First-principles data

Compound, Symmetry, Case, Method, Result, observed
W₃Ti₂N₅, P6̄m2, -, SCAN+rVV10, density of states within about 0.4 eV of the Fermi energy 0.280 states/eV per atom, -
PdIn4, P4/nbm, "(101) surface, 6.4 Å film", DFT (LDA), density of states within about 0.2 eV of the Fermi energy 0.475 states/eV per atom, -
SnTiSe₄, P2/c, "2D sheet, N = 2 layers", HSE06+D3, theoretical bandgap 0.93 eV, -
Au₂Nb, I4/mmm, "neutral antisite niobium on the gold sublattice, 27-atom host supercell", HISS, density of states within about 0.4 eV of the Fermi energy 0.509 states/eV per atom, -
Sn₆Ni₄Ca, I4̄2m, "(0 0 1) facet, 14.0 Å thick", PET-OMat-S (machine-learned potential), surface energy γ 0.51 J m⁻², -
AuAg2Sn, P4/mmm, -, hybrid DFT (HSE06), density of states within about 0.4 eV of the Fermi energy 0.256 states/eV per atom, -
In2SnGeTe4, P2/m, -, DFT (LDA), density of states within about 0.4 eV of the Fermi energy 0.406 states/eV per atom, -
Mg₂SiO₄, Cmc2₁, "rhodium substitutional on silicon, on 1 of 6 sublattice sites", DFT-PBEsol, theoretical largest gap near E_F 1.951 eV; theoretical gap between the highest occupied and lowest unoccupied levels 0.062 eV, "undoped Mg2SiO4 (forsterite, Pnma): band gap = 8.7 eV (300 K, normal-incidence specular reflectance)"
Sn₄Cd₄Se₅STe₂, I4mm, -, DFT (r2SCAN), cell volume per atom 26.3 Å3/atom, -
Sn₃P₄, R3̄m, "neutral antisite phosphorus on the tin sublattice (3-fold site), 28-atom host supercell", DFT (r2SCAN), mean outward relaxation of the nearest neighbours around the defect -0.180 Å; maximum host-atom displacement 0.204 Å, -
AlZr₃N, Cmcm, -, DFT-PBEsol, density of states within about 0.2 eV of the Fermi energy 0.627 states/eV per atom, -
Sn₅SSe₄, C2/m, -, PET-MAD-S 1.6 (machine-learned potential), polycrystalline shear modulus in the Voigt-Reuss-Hill approximation 25.89 GPa; Young's modulus E in the Hill approximation 66.44 GPa; Poisson's ratio (Hill) 0.283; longitudinal sound velocity v_l (polycrystalline) 3.834 km/s; transverse wave speed c_T in a polycrystalline solid 2.109 km/s; θ_D^el 233.7 K, -